Simulation summary

scalar-relativistic MP2 run on pair of neutral He and In atoms in vacuum, lowest-energy state found, zero impact parameter, as a function of c.m. collision energy (remark: not checked against measurements) finished: distance of closest approach (at 1000 eV) = 0.2809 Å, distance of closest approach (at 3000 eV) = 0.1587 Å
r²SCAN run on a-In-Ga-O (cation ratio In:Ga = 3:1), O atom (bonded to 3 Ga; 3.57 Å from the defect) at interstitial H (charge -1; as H on metal; nearest metals In at 1.8 Å, In at 1.9 Å, Ga at 2.8 Å, Ga at 3.0 Å and Ga at 3.7 Å) (remark: such values missed their lab check; a learned potential made the glass; usually not the lowest form at this charge) finished: quadrupole coupling C_Q of ¹⁷O = 3.61 MHz, field-gradient asymmetry η = 0.83
r²SCAN+rVV10 run on a-SiO2 (4.1 OH/nm²), reaction O-[C3H9Si]* + MoOCl4 → O-MoCl4(O[C3H9Si])* at a full inhibitor layer of (dimethylamino)trimethylsilane (bound by SiMe3(NMe2) + H* → SiC3H9* + C2H7N; 2.8 per nm²), A = 1.45 nm² per cell (remark: one patch of a glass that a learned potential made; the slab has a lower form) finished: Bader charge of the reacting Si atom at the transition state = 2.95 e, Bader charge of the reacting Mo atom at the transition state = 2.48 e
r²SCAN+rVV10 run on a-Al2O3 (7.2 OH/nm²), reaction SiH3Cl → SiH3* + Cl*, A = 1.11 nm² per cell (remark: this method missed its lab check on barriers; a lower path may exist; one patch of a glass that a learned potential made; the slab has a lower form) finished: transition-state energy (relative to the separated reactants) = 0.17 eV
TASK run on Sn on In's site with added H near the interface of amorphous Al2O3 on bixbyite In2O3(001), 0.9 Å into the bixbyite In2O3 from interface 1 (remark: one site in one model; one charge is only metastable; the same calculation in HSE06 missed its lab check) finished: transition level above valence band of bixbyite In2O3 (+2/0) = 2.94 eV
harmonic transition-state theory on r²SCAN+rVV10//rev-vdW-DF2 run on the reaction Ru(tmm)(CO)3* → Ru(CO)3* + tmm* on Ru(0001) precovered with 1.9 tmm per nm², 1.59 nm² cell, tmm: trimethylenemethane (remark: the same calculation in rev-vdW-DF2 missed its lab check on clean surfaces' barriers; DFT didn't follow the whole path; may be too fast, as any rise to the separated fragments isn't counted) finished: log10 of the forward rate constant in s⁻¹ (200 °C) = 0.0, log10 of the forward rate constant in s⁻¹ (300 °C) = 2.2, log10 of the forward rate constant in s⁻¹ (400 °C) = 3.8, log10 of the reaction probability per collision from the gas (300 °C, if the layer doesn't block it) = 0.0
BEEF-vdW on rescaled rev-vdW-DF2 geometries run on Al in place of one N atom in the top plane of the N-terminated ε-TaN(10-11) surface, off-site relaxation of Al (remark: the same calculation in rev-vdW-DF2 missed its lab check on pure metals; metastable, as the impurity lies lower away from the site) finished: substitution energy (Al taken from solid Al, N returned to gaseous NH3 minus 3/2 H2) = 2.07 eV, segregation energy (from the like site 4.8 Å deep, negative if this site is favored) = -5.67 eV
ωB97M-V//ωB97X-D3(BJ) run on gaseous SnCl3(acac), name: (acetylacetonato)trichlorotin (remark: not checked against measurements) finished: vertical ionization energy = 9.65 eV, adiabatic ionization energy = 8.94 eV, vertical electron affinity = 0.84 eV, adiabatic electron affinity = 1.99 eV, anion vertical detachment energy = 3.32 eV
transition-state theory on optB88-vdW//r²SCAN+rVV10 run on clean Cu(111) surface, reaction Ru(tmm)(CO)3 → Ru(tmm)(CO)2* + CO* (Ru(tmm)(CO)3 = tricarbonyl(trimethylenemethane)ruthenium) at a full inhibitor layer of diethyl sulfide (bound by Et2S → C4H9S* + ½ H2; 2.7 per nm²), less one molecule per cell,, surface cell area 1.48 nm², p = 10 Pa (remark: not checked against measurements; the inhibitors move aside, over an unknown barrier; the product can fall back, so it assumes a further step that takes 1 s; with estimated vibrations) finished: log10 of the net rate per site in s⁻¹, ignoring competing reactions (150 °C) = -5.8, log10 of the net rate per site in s⁻¹, ignoring competing reactions (250 °C) = -7.2, log10 of the net rate per site in s⁻¹, ignoring competing reactions (350 °C) = -8.2
HSE06-D3(BJ)//r²SCAN+rVV10 run on amorphous HfO2 with 6.7 OH per nm², reaction O-[C3H9Si]* + MoO2Cl2 → O-MoOCl2(O[C3H9Si])* at a full inhibitor layer of (dimethylamino)trimethylsilane (bound by SiMe3(NMe2) + H* → SiC3H9* + C2H7N; 2.5 per nm²), 1.19 nm² cell (remark: not checked against measurements; an unconfirmed saddle; one patch of a glass that a learned potential made) finished: transition-state energy (relative to the separated reactants) = 0.36 eV, activation barrier (from the adsorbed state) = 1.79 eV
r²SCAN run on amorphous Na2Si2O5 with one added Cu atom, total cell charge +1, mean over cells of the lowest-energy site (remark: a learned potential made the glass) finished: Bader charge of Cu = 0.59 e, net spin moment = 0 μB
detailed balance with unit sticking on rev-vdW-DF2 run on SiCl3F adsorbed on Si-terminated Mo3Si(110) (remark: this method missed its lab check on binding energies) finished: log10 of the desorption rate constant in s⁻¹ (200 °C) = 12.3, log10 of the desorption rate constant in s⁻¹ (300 °C) = 12.9, log10 of the desorption rate constant in s⁻¹ (400 °C) = 13.2